Computed values

According to RPBE on r²SCAN geometries, Cr impurity in WC in P-6m2 (element-rich limits at μ<sub>i</sub> = μ<sub>i</sub>(pure element) or where a vacancy formation energy reaches zero, other compounds neglected) (remark: the same calculation in r2SCAN missed its lab check) has an equilibrium activation energy of diffusion by W vacancies, from its most stable site (W-rich) of 9.67 eV and an equilibrium activation energy of diffusion by W vacancies, from its most stable site (C-rich) of 9.27 eV. At the LDA + Landauer transport level, the (22-45) twin boundary of TaN with the WC structure (remark: the same calculation in r2SCAN missed its lab check on pure metals' clean boundaries; a lower structure may exist; sensitive to the cell, as the crystal has few channels; its magnetic state is unsure) shows a specific resistance of one spin channel alone (spin up) of 119 fΩ m² and a specific resistance of one spin channel alone (spin down) of 119 fΩ m². At the r²SCAN with half a core hole level, an O atom (neighbours Ga at 1.94 Å (which has 5 O), Ga at 1.95 Å (5 O), Ga at 2.15 Å (5 O), In at 2.18 Å (5 O); 2.49 Å from the defect) at an O vacancy (charge 0; the missing O was bonded to 1 In and 2 Ga; nearest metals Ga at 1.5 Å, Ga at 1.5 Å, In at 2.3 Å, Ga at 2.7 Å and Ga at 3.5 Å) in a-InGaZnO (In:Ga:Zn = 2:3:1) (1 eV broadening applied, energy calibrant: measured ZnO peak) (remark: not checked against measurements; a learned potential made the glass) shows a peak cross-section of the O K-edge absorption (1st of 2 peaks) of 1.37 Mb and a peak cross-section of the O K-edge absorption (2nd of 2 peaks) of 1.11 Mb. According to r²SCAN ΔSCF on r²SCAN+rVV10 geometries, a C atom (bonded to H and 2 O) of intact adsorbed HCOOH on fluorinated anatase TiO2(101), with 5.2 terminal F and 5.2 bridging F per nm² (coverage 0.86 per nm²) (remark: its lab check passed, but had no case like this; less sure, as electrons probably drifted into a level that the hole pulls down) has a core-level C 1s binding energy (from the vacuum level of the adsorbate-free surface, calibrated to one measured line) of 296.08 eV. According to rev-vdW-DF2//r²SCAN+rVV10, the reaction BCl* → B* + Cl* (decomposition of an adsorbed fragment; the group's Cl moves to a surface Ge atom that is two bonds from its site) bridging the two atoms of one dimer (Ge and Ge) on otherwise clean Ge(001)-2×1 (2.56 nm² cell) (remark: not checked against measurements) has a reaction energy of 0.09 eV. At the r²SCAN+rVV10 level, the band of the bend of CH bonded to two C and two Mo (mixed with the C-C stretch of CH bonded to two C and Mo; the highest in wavenumber of 7 such; one mode per cell) at the reacting site before the step C5H5* → C5H4* + H* (earlier: Cp is adsorbed alone) on clean Mo(110) (cell area 1.1 nm²) (remark: not checked against measurements) shows an infrared intensity (per cell, field normal to the surface) of 0.0 km/mol. At the HSE06 level, an interstitial silver atom in tetragonal BaTiO<sub>3</sub> in P4mm (remark: the perfect host is probably unstable at 0 K; a lower state may be missing; less sure for a partly filled d or f shell; the host's gap is unsure; this method missed its lab check) shows a transition level above valence band (+3/+2) of 1.36 eV, a transition level below conduction band (+3/+2) of 1.98 eV, a transition level above valence band (+2/+1) of 1.82 eV and a transition level below conduction band (+2/+1) of 1.52 eV. According to HSE06 ΔSCF, an O atom (bonded to 1 Ga at 1.86 Å, 1 Hf at 2.08 Å and 1 In at 2.12 Å; 2.1 Å from the defect's centre; 1.8 Å into the amorphous InGa3Zn2O8 from the interface) at a Ga vacancy with added 3 H (charge +3; spin moment 1 μB; 2.4 Å into the amorphous InGa3Zn2O8 from the interface) in a stack of bilayer of a-HfO<sub>2</sub> on top of a-InGa<sub>3</sub>Zn<sub>2</sub>O<sub>8</sub> (remark: atoms' shifts narrowly missed their lab check; one small model of the interface; the mean of any spin-split line; includes a wider rearrangement of the stack; an unsure alignment; atoms move off their sites) has a core-level O 1s binding-energy shift (relative to the same atom without the defect) of 0.74 eV. According to TASK, O interstitial near the interface of noncrystalline SiO<sub>2</sub> on noncrystalline InGaZnO<sub>4</sub> (model 2) (4.0 Å from interface 2 in the amorphous InGaZnO<sub>4</sub> layer, with 2 In and 1 Zn nearest neighbors at charge +2 versus 2 In and 1 Zn at charge -2) (remark: one site in one model; a metastable level in HSE06; the glass itself may hold the carrier; the defect moves or rebonds away from this site; not converged with the cell's size; its depth differs with its charge; the same calculation in HSE06 missed its lab check) has a transition level above valence band of amorphous InGaZnO4 (-1/-2) of 0.29 eV. According to BEEF-vdW on rev-vdW-DF2 geometries, an ordered monolayer of the carboxylic acid C8H8O2 (R-COOH → RCOO* + ½ H2, R = benzyl) on bare Co(0001) (4.76 molecules per nm², 2 per cell) (remark: not checked against measurements) has a reaction energy per molecule (from the uncoated surface and the gas, negative if favourable) of -0.85 eV and a work function of the uncoated surface of 5.14 eV. At the HSE06 level, a substitutional tantalum impurity at the carbon site in Si<sub>2</sub>CN<sub>4</sub> in Aea2 (remark: spin-orbit coupling matters here, and is left out; less sure for a partly filled d or f shell; the carriers may be the host's own; a charge may not be stable; the host's gap may be too narrow; this method missed its lab check) shows a transition level above valence band (-1/-3) of 4.39 eV and a transition level below conduction band (-1/-3) of 1.39 eV. At the r²SCAN level, a Zn atom (bonded to 5 O; to 6 O without the defect; 3.83 Å from the defect) at an O vacancy holding one H (charge +1; as H on metal; the missing O was bonded to 2 Ga and 2 Zn; nearest metals Ga at 2.2 Å, Zn at 2.4 Å, Ga at 2.4 Å, Zn at 2.6 Å and Ga at 3.5 Å) in amorphous Ga-Zn oxide (Ga:Zn = 2:1) (remark: such values missed their lab check; a learned potential made the glass) shows a quadrupole coupling C_Q of ⁶⁷Zn of 20.1 MHz and a field-gradient asymmetry η of 0.33. According to LAK on r²SCAN geometries, an H on metal at an O vacancy holding two H (charge 0) in a-InGaZnO (In:Ga:Zn = 2:1:1) (remark: such values missed their lab check, which had only other elements; a learned potential made the glass; some sites include a lasting rearrangement of the glass) has a size of the quadrupole coupling C_Q of ²H (mean over 16 sites) of 0.061 MHz, a size of the quadrupole coupling C_Q of ²H (lowest of 16 sites) of 0.027 MHz, a size of the quadrupole coupling C_Q of ²H (highest of 16 sites) of 0.092 MHz, a scatter (1σ) of the size of the quadrupole coupling C_Q of ²H (over 16 sites) of 0.022 MHz, a size of the quadrupole coupling C_Q of ²H (mean over the 4 sites where it's bonded to 2 In) of 0.063 MHz and a size of the quadrupole coupling C_Q of ²H (mean over the 3 sites where it's bonded to 2 In and 1 Zn) of 0.044 MHz. According to PBEsol on rescaled r²SCAN geometries, cleavage along a (100) plane doped with Pd at Cu sites in Cu in Fm-3m (palladium sheet concentration 3.92/nm², equivalent to 1 in every 4 primitive planar cells, neutral supercell, split at an interlayer distance of 1.79 Å) (remark: not checked against measurements) has a change in the rigid work of separation per Pd atom (from the pure crystal's) of 0.00 eV, a peak traction (in rigid separation, estimated at r2SCAN's peak opening) of 25.4 GPa and a relative change in the peak traction (from the pure crystal's, estimated at r2SCAN's peak opening) of 2.0 %. At the HSE06 level, a substitutional boron impurity at the gallium site next to a substitutional iron impurity at the gallium site in GaN (charge +1, spin 3, about C1 symmetry, nucleus: Ga with 4 N at 1.93 to 1.95 Å, 5.5 Å from the atom with the most spin) (remark: a state with opposed spins is lower; not HSE06's ground state; the isotropic part lacks core polarization) shows an isotropic ⁶⁹Ga hyperfine coupling a of -16.3 MHz and an axial ⁶⁹Ga hyperfine coupling b (A∥ = a + 2b) of -0.15 MHz. At the r²SCAN+rVV10 level, a C atom (in a molecule with no bond to the surface; bonded to 3 H and O; one of 3 alike) of intact adsorbed Si(nPr)(OMe)3 on low-cristobalite SiO<sub>2</sub> (101) facet carrying trimethylsilyloxy groups at 2.4/nm² and OH at 2.4/nm² (areal coverage of 0.61 per square nanometer) (remark: one of several forms of this termination) shows a bond length C-H of 1.09 Å, a bond length C-O of 1.43 Å and a height above the adsorbate-free surface's top heavy atom of -1.5 Å. At the PBEsol level, niobium-vacancy-assisted migration of niobium-site magnesium in Nb (path: the lowest for long-range travel) (remark: this method makes the host too soft in shear; a rival form or path lies close; this method missed its lab check) shows a slope of the migration barrier with tensile biaxial strain in the (110) plane (minimum over orientations) of -77 meV/%, a slope of the migration barrier with tensile biaxial strain in the (110) plane (maximum over orientations) of 56 meV/%, a slope of the migration barrier with tensile strain under uniaxial stress along [100] (minimum over orientations) of -12 meV/% and a slope of the migration barrier with tensile strain under uniaxial stress along [100] (maximum over orientations) of 7 meV/%. At the r²SCAN level, substitutional germanium next to interstitial silicon in Si (N↑ − N↓ equivalent to 0 μB at q = +2 and 1 μB at q = +1) (remark: one charge is never the lowest (negative U); this method missed its lab check) shows a transition level above valence band (+2/+1) of 0.43 eV and a transition level below conduction band (+2/+1) of 0.34 eV. At the HISS level, a Si dangling bond (backed by two O and one Si) with added NH2 near the interface of SiO2 on Si(001) (model 2) (0.9 Å into the a-SiO<sub>2</sub> from interface 1) (remark: one site in one model; a nearby site is lower; a lower state of another sort isn't counted; the site was built around H, so may be tight; a lower structure may be missing; its depth differs with its charge; not checked against measurements) shows a binding energy (positive if bound) relative to a free NH2 radical (charge 0 before and after) of 4.42 eV. At the rev-vdW-DF2//r²SCAN+rVV10 level, the reaction Br* + H* → HBr(g) (recombinative desorption) at facing atoms of two dimer rows (Ge-Br and Sn-H) on otherwise clean germanium (001)-(2×1) surface (2.56 nm² surface cell) (remark: r2SCAN+rVV10 missed its lab check on barriers) shows an activation barrier of 0.76 eV, a reverse barrier (from the adsorbed products) of 0.01 eV and an overall barrier (largest rise from any state to a later one, desorption included) of 1.15 eV. At the PBE0-D3(BJ) on r²SCAN+rVV10 geometries level, one N2 molecule in non-crystalline MgAl<sub>2</sub>O<sub>4</sub> (remark: not checked against measurements; a learned potential made the glass; in some cells a lower path may be missing, or the gas is partly an ion, which semilocal DFT favours, or what the saddle joins is unconfirmed, or the top is approximate, as no saddle converged) shows a barrier to diffusion (highest point of the easiest path through the glass, relative to the lowest site, median over 5 cells) of 2.90 eV. According to HSE06, a Ga vacancy with added 3 H near the interface of amorphous Al2O3 on β-Ga2O3(-201) (2.3 Å into β-Ga<sub>2</sub>O<sub>3</sub> from interface 1) (remark: one site in one model; not checked against measurements) has a passivation reaction energy (negative if exothermic) exchanging atoms with H2 molecules (Fermi level at mid-gap of β-Ga2O3) of -8.18 eV. At the r²SCAN+rVV10 level, monoclinic (P21/c) Hf0.5Zr0.5O2 with Y on 12.5% of the cation sites and F on 6.25% of the anion sites (stress-free, one quasi-random Hf14Zr14Y4O60F4 cell) (remark: not checked against measurements) shows an energy relative to the polar Pca21 phase of -29.2 meV per formula unit. According to HISS, a substitutional gallium impurity at the aluminum site next to the nitrogen vacancy in AlN (N↑ − N↓ equivalent to 1 μB at q = +2 and 0 μB at q = +1) has a mass-weighted displacement ΔQ between the charge states (+2/+1) of 3.14 amu^½ Å and a largest displacement of an atom between the charge states (+2/+1) of 0.39 Å.